Computed values

Within ωB97X-D3(BJ), gaseous SiF(NH2)⁻ (doublet, anion of: amidofluorosilicon) (remark: the ion is at best metastable) is found to have a zero-point vibrational energy (ZPVE) of 0.724 eV, a harmonic wavenumber of the lowest-frequency vibration of 145 cm⁻¹ and a largest harmonic wavenumber of 3578 cm⁻¹. Within ωB97X-D3(BJ), gaseous SnH(vinyl)⁻ (doublet, anion of: hydrido(vinyl)tin) is found to have a zero-point vibrational energy (ZPVE) of 1.236 eV, a harmonic wavenumber of the lowest-frequency vibration of 124 cm⁻¹ and a largest harmonic wavenumber of 3140 cm⁻¹. gaseous Ti(O)H (name: hydridooxotitanium) was studied in ωB97X-D3(BJ), where its zero-point vibrational energy (ZPVE) equals 0.188 eV. Within ωB97X-D3(BJ), gaseous ZrBr (name: zirconium monobromide) (remark: a ground state's spin is unsure) is found to have a zero-point vibrational energy (ZPVE) of 0.017 eV and an ω_harm of 275 cm⁻¹. gaseous Ga(OSiH3)⁺ (doublet, cation of: (siloxo)gallium) was studied in ωB97X-D3(BJ), where its zero-point vibrational energy (ZPVE) equals 0.789 eV, its harmonic wavenumber of the lowest-frequency vibration equals 48 cm⁻¹ and its largest harmonic wavenumber equals 2321 cm⁻¹. Within ωB97X-D3(BJ), gaseous GeEtCl3 (name: trichloro(ethyl)germane) is found to have a zero-point vibrational energy (ZPVE) of 1.926 eV. Within ωB97X-D3(BJ), gaseous Fe(allyl)2⁻ (quartet, anion of: bis(allyl)iron) (remark: a ground state's spin is unsure) is found to have a zero-point vibrational energy (ZPVE) of 3.691 eV. Within ωB97X-D3(BJ), gaseous WHCl2⁺ (triplet, cation of: dichlorohydridotungsten) is found to have a zero-point vibrational energy (ZPVE) of 0.243 eV.